Computed values

Crystal; Space group; System; Theory; Remark; Result
TaSi5Ge6; P-4m2; at 4 GPa; vdW-DF; -; volume 22.7 Å³/atom
Al2Ti5C3 MAX phase; -; -; DFT (LDA); -; volume 12.6 Å³/atom
Cs4RhCuC4 (cesium rhodium copper carbide); P-3m1; (11-20) in-plane biaxial strain of +1.5%; vdW-DF; doubtful; directionally averaged hole effective mass (harmonic mean) 5.385 mₑ
MoSeTe; P3m1; (0001) in-plane biaxial strain of +0.75%; rev-vdW-DF2; -; "a 3.449 Å; c 27.05 Å; density 7.213 g/cm^3; nearest-neighbor distance averaged over all atoms 2.632 Å; smallest first-neighbour distance of tellurium 2.721 Å; largest Te–ligand distance in the first coordination shell 2.732 Å"
CuGaW2O8 (copper gallium tungsten oxide); P2; (010) in-plane biaxial strain of +0.5%; PET-OMat-S+D3(BJ) (machine-learned potential); -; "energy relative to the unstrained structure 0.444 meV atom⁻¹; mean in-plane normal stress in the tension-positive convention 1.293 GPa"
Pd-Ni-Pb compound PdNiPb; P4/nmm; -; DFT (PBEsol); -; "DOS within ~0.2 eV of E_F 0.576 states/eV per atom; free-carrier plasma energy averaged over all directions 4.371 eV; in-plane Drude plasma frequency 4.326 eV; ω_p ∥ c 4.460 eV; orientation-averaged ρλ product 13.41 10⁻¹⁶ Ω m²; in-plane ρλ product 13.69 10⁻¹⁶ Ω m²"
Ag-Cu-Al compound Ag4Cu3Al; Pmm2; (100) in-plane biaxial strain of +3%; revPBE; -; DOS within ~0.2 eV of E_F 0.329 states/eV per atom
In2Ga3As5; R3m; +2% biaxial strain in the (0001) plane; GFN1-xTB (tight binding); -; "energy relative to the unstrained structure 5.929 meV atom⁻¹; mean in-plane normal stress in the tension-positive convention 1.867 GPa"
pyrite-type ruthenium diselenide; -; -; PET-OMat-S (machine-learned potential); without LO-TO splitting; maximum zone-center phonon frequency (no LO-TO splitting) 267 cm-1
GaLiCs2H4F2; C2/m; -1% uniaxial strain parallel to [001]; PBE+D4; doubtful; directionally averaged hole effective mass (harmonic mean) 0.927 mₑ
Mn3SO6; R3; -; DFT (r2SCAN); -; largest local magnetic moment (spin contribution) 4.530 Bohr magnetons
PdPt2Co3O6 (palladium platinum cobalt oxide); C2/m; (001) in-plane biaxial strain of -2.4%; DFT (PBE); -; DOS within ~0.4 eV of E_F 0.275 states/eV per atom